{"formula": "CuFe2I6Br2", "sg": "P-1", "xc": "r²SCAN+U+rVV10", "heat of formation [eV/atom]": -0.24}
{"formula": "PbHgEu", "sg": "P63mc, hexagonal", "xc": "r2SCAN meta-GGA", "heat of formation [eV/atom]": -0.58}
{"formula": "RhAgSrF6", "sg": "P312, trigonal", "xc": "r2SCAN meta-GGA", "heat of formation [eV/atom]": -2.45}
{"formula": "Sr2Pt4InSn3", "sg": "P-4m2", "xc": "r2SCAN meta-GGA", "heat of formation [eV/atom]": -0.85}
{"formula": "Zr2Tl3LiS6", "sg": "C2/m, monoclinic", "xc": "r2SCAN meta-GGA", "heat of formation [eV/atom]": -1.31}
{"formula": "Pu2NaRb3O9", "sg": "P-3m1, trigonal", "xc": "r2SCAN meta-GGA", "heat of formation [eV/atom]": -2.29}
{"formula": "Hf3NiBe2Al3", "sg": "P-62m", "xc": "r2SCAN meta-GGA", "heat of formation [eV/atom]": -0.55}
{"formula": "Zn2Ir3Mg3B", "sg": "P-62m, hexagonal", "xc": "r2SCAN meta-GGA", "heat of formation [eV/atom]": -0.45}
{"formula": "Zr2ON2", "sg": "P1", "xc": "r2SCAN meta-GGA", "heat of formation [eV/atom]": -2.40}
{"formula": "C8H10Br2", "sg": "C2/c, monoclinic", "xc": "r²SCAN+rVV10", "heat of formation [eV/atom]": -0.02}
{"formula": "Ba4NBr3", "sg": "Pmn21", "xc": "r²SCAN+rVV10", "heat of formation [eV/atom]": -1.66}
{"formula": "GaZn4Ca2Si3", "sg": "P-4m2, tetragonal", "xc": "r2SCAN meta-GGA", "heat of formation [eV/atom]": -0.35}
{"formula": "CaRb2P4O12", "sg": "I-4, tetragonal", "xc": "r2SCAN meta-GGA", "heat of formation [eV/atom]": -2.58}
{"formula": "Zn2Pt8Ta", "sg": "C2/m, monoclinic", "xc": "r2SCAN meta-GGA", "heat of formation [eV/atom]": -0.50}
{"formula": "ordered CaTa0.5Nb0.5N2", "sg": "P2/m, monoclinic", "xc": "r2SCAN meta-GGA", "heat of formation [eV/atom]": -1.41}
{"formula": "SrB2F8", "sg": "C2/m, monoclinic", "xc": "r2SCAN meta-GGA", "heat of formation [eV/atom]": -3.45, "experimental value": "SrB2F8 (phase not stated): formation enthalpy = -921 kcal/mol (298 K)"}
{"formula": "Au2Ca5N4", "sg": "P4/ncc, tetragonal", "xc": "r2SCAN meta-GGA", "heat of formation [eV/atom]": -0.82}
{"formula": "Sn3Ca2Sr5N2", "sg": "Cmmm, orthorhombic", "xc": "r2SCAN meta-GGA", "heat of formation [eV/atom]": -0.84}
{"formula": "VBe3KF9", "sg": "P-6c2, hexagonal", "xc": "r²SCAN+U", "heat of formation [eV/atom]": -3.38}
{"formula": "CaMg2", "sg": "P63/mmc", "xc": "r2SCAN meta-GGA", "heat of formation [eV/atom]": -0.13, "experimental value": "formation enthalpy = -39.4 kJ/mol (Laves phase, 298 K, acid solution calorimetry)"}
{"formula": "Ta4GeB", "sg": "P4/mcc, tetragonal", "xc": "r2SCAN meta-GGA", "heat of formation [eV/atom]": -0.52}
{"formula": "BiGaAu5", "sg": "P4/mmm, tetragonal", "xc": "r2SCAN meta-GGA", "heat of formation [eV/atom]": 0.03}
{"formula": "ordered Ba0.5Ca0.5Ag5", "sg": "Pmmm, orthorhombic", "xc": "r2SCAN meta-GGA", "heat of formation [eV/atom]": -0.16}
{"formula": "Pb2CaBr6", "sg": "R-3m, rhombohedral", "xc": "r²SCAN+rVV10", "heat of formation [eV/atom]": -1.44}
{"formula": "MnHg2KBr8", "sg": "P-1, triclinic", "xc": "r²SCAN+U+rVV10", "heat of formation [eV/atom]": -0.87}
{"formula": "Pd6LaGe4", "sg": "P-6m2, hexagonal", "xc": "r2SCAN meta-GGA", "heat of formation [eV/atom]": -0.68}
{"formula": "NaVF6", "sg": "C2/m", "xc": "r2SCAN meta-GGA", "heat of formation [eV/atom]": -3.03}
{"formula": "Rh4MnLa2Sb3", "sg": "P-4m2, tetragonal", "xc": "r2SCAN meta-GGA", "heat of formation [eV/atom]": -0.90}
{"formula": "Pt3Ni3Mo2", "sg": "Immm, orthorhombic", "xc": "r2SCAN meta-GGA", "heat of formation [eV/atom]": -0.15}
{"formula": "Al4GaZn3Ca2", "sg": "P-4m2, tetragonal", "xc": "r2SCAN meta-GGA", "heat of formation [eV/atom]": -0.33}
{"formula": "Al2Ga4La3", "sg": "C2/m, monoclinic", "xc": "r2SCAN meta-GGA", "heat of formation [eV/atom]": -0.73}
{"formula": "AlMnCrW", "sg": "F-43m, cubic", "xc": "r2SCAN meta-GGA", "heat of formation [eV/atom]": -0.03}